Simulation summary

Crystal & System & Method & Remark & 0/-1 transition energy above the valence-band top of single-layer WS2 [eV] \\
\hline
interstitial O defect in the near-interface region of an amorphous HfO2/monolayer WS2 stack & 3.7 Å into the amorphous HfO2 from interface 2, bonded to 2 Hf at charge 0, bonded to 4 Hf at charge -2 & r²SCAN+rVV10 & one site in one model; a metastable level in HSE06; the defect moves or rebonds away from this site; its depth differs with its charge; the same calculation in HSE06 missed its lab check & 0.94 \\